DFT results

The band of the symmetric N-H stretch of weakly hydrogen-bonded NH2 bonded to two Hf (2 modes per cell) at the reacting site after the step N-H* + HfCl4 → N-HfCl3* + HCl on aminated monoclinic HfO2(001), with 3.8 bridging NH2 and 3.8 bridging OH per nm² (1.1 nm² cell) was studied in GGA-PBEsol (remark: not checked against measurements; the product may have lower forms; rough, from few k-points), where its in-plane infrared intensity Ix + Iy per cell equals 300 km/mol.